When O⁻ production by DEA to gas-phase IrO4 with IrO3 as the neutral fragment is calculated with B2GP-PLYP-D3(BJ)//ωB97X-D3(BJ) (remark: not checked against measurements; the double hybrid and the other functionals disagree; spin-contaminated), the E_th (thermochemical, 0 K) is 2.40 eV.